A sheet of VS2 (on the lattice of MoS2) was studied in PBE, where its E_vac − E_VBM equals 5.9 eV.

A 2D form of Ba3ICl5 was studied in revPBE (remark: doubtful), where its E_vac − E_VBM equals 7.0 eV.

Within PBEsol, a 2D form of indium sesquitelluride is found to have an E_vac − E_VBM of 4.9 eV.

A 2D form of ordered GaTe0.5Se0.5 (uniaxial Δa/a_0 = +2%, with a the shortest lattice vector) was studied in PBE (remark: doubtful), where its E_vac − E_VBM equals 5.6 eV.

A 2D form of Sn3S5Se was studied in PBEsol (remark: doubtful), where its E_vac − E_VBM equals 6.4 eV.

A 2D form of Sb2SeTe2 was studied in r2SCAN (remark: doubtful), where its E_vac − E_VBM equals 5.7 eV.

Within PBEsol, a 2D form of Bi5SbSeTe8 is found to have an E_vac − E_VBM of 5.3 eV.

Within HSE06, a 2D form of indium(II) selenide is found to have an E_vac − E_VBM of 6.5 eV.

A 2D form of ordered MoS1.5Se0.5 (biaxial strain ε_∥ = -1.2%) was studied in BLYP (remark: doubtful), where its E_vac − E_VBM equals 5.7 eV.

A 2D form of manganese dibromide (biaxial strain ε_∥ = +1.5%) was studied in r2SCAN0, where its E_vac − E_VBM equals 8.2 eV.

Within PBE, a 2D form of ordered WSe0.5Te1.5 (+0.75% in-plane uniaxial strain perpendicular to the shortest lattice vector) (remark: doubtful) is found to have an E_vac − E_VBM of 4.6 eV.

A sheet of In2Ga2Se3Te (+3% biaxial strain in its plane) was studied in WC (remark: doubtful), where its E_vac − E_VBM equals 5.3 eV.

Within LDA, a 2D form of CdSn3O4 (+1% in-plane uniaxial strain perpendicular to the shortest lattice vector) (remark: doubtful) is found to have an E_vac − E_VBM of 4.5 eV.

Within LDA, a 2D form of ordered Sn0.75Ge0.25Se (remark: doubtful) is found to have an E_vac − E_VBM of 4.8 eV.

Within PBEsol, a sheet of InS (+4.5% uniaxial strain along a shortest lattice vector) is found to have an E_vac − E_VBM of 6.3 eV.

A 2D form of CoCrS2Br2 was studied in r2SCAN, where its E_vac − E_VBM equals 6.0 eV.

Within HSE03, a 2D form of lead monoselenide is found to have an E_vac − E_VBM of 4.6 eV.

Within LAK, a 2D form of tungsten(IV) telluride (biaxial strain ε_∥ = -0.8%) is found to have an E_vac − E_VBM of 4.7 eV.

Within HSEsol, a sheet of CoCl2 (+2% uniaxial strain in its plane, at right angles to a shortest lattice vector, other dimensions held) is found to have an E_vac − E_VBM of 8.2 eV.

A 2D form of MoSeTe was studied in HSE06, where its E_vac − E_VBM equals 5.3 eV.

A 2D form of VSeTe (biaxial strain ε_∥ = +1%) was studied in PBEsol, where its E_vac − E_VBM equals 5.4 eV.

A 2D form of BiInSe3 was studied in PBE, where its E_vac − E_VBM equals 6.1 eV.

Within PBE, a 2D form of dibismuth tritelluride (biaxial strain ε_∥ = +0.75%) is found to have an E_vac − E_VBM of 5.5 eV.

Within r2SCAN, a 2D form of BiInSeTe2 (remark: doubtful) is found to have an E_vac − E_VBM of 5.9 eV.